First-principles data

1. Na6CuIn7Se14 [R3]: a switching path (energies and Berry phases in r2SCAN) ideal switching field 6.8 MV/cm
2. zircon (ZrSiO4): first-order quasi-harmonic phonons in HSE06 (with r2SCAN's k-mesh correction) highest thermal expansion in any direction at 300 K by HSE06 4.1 10⁻⁶/K
3. tantalum hydride (Ta2H3) [Pn-3m, cubic]: r2SCAN magnetic moment 0.00 μB per atom
4. K4ZnSeS2 [P-1, triclinic]: HSE06 formation energy -1.15 eV per atom
5. Ca4Pb6Si6O21Cl2 [P63/m]: r2SCAN+rVV10 change of the mean refractive index with pressure 11.48 10⁻³ per GPa, largest stress-optic coefficient 4.60 per TPa, largest acousto-optic figure of merit for longitudinal sound 7.90 10⁻¹⁵ s³/kg, largest Brillouin figure n⁷p²/ρv 222 10⁻⁹ m² s/kg
6. W-Rh-Pt compound W2RhPt3 [C2, monoclinic]: r2SCAN bulk modulus 315 GPa
7. NaGeTaO5 [C2/c, monoclinic]: the Bethe-Salpeter equation (on r2SCAN's bands) binding energy of the lowest singlet exciton by the Bethe-Salpeter equation 0.851 eV, height of the first bright exciton above the lowest singlet 214 meV, separation of the lowest singlet from the first that isn't dark 214 meV, total oscillator strength of the first bright exciton 1.26 per nm³, best-polarised oscillator strength of the first bright exciton 3.8 per nm³, height of the lowest singlet exciton above the lowest triplet 213.2 meV
8. SrGa2P2 [P63/mmc]: HSE06 computed least direct gap 1.16 eV
9. magnesium cadmium antimonide (MgCdSb4) [F222, orthorhombic]: r2SCAN+rVV10 volume 30.8 Å³ per atom
10. ScGeSe3 [R-3, rhombohedral]: r2SCAN+rVV10 volume 24.8 Å³ per atom
11. BSe [R-3m]: optB86b-vdW formation energy -0.17 eV per atom
12. Sc2MgIr2Sb2 [I-42d], (110) surface: r2SCAN work function 3.90 eV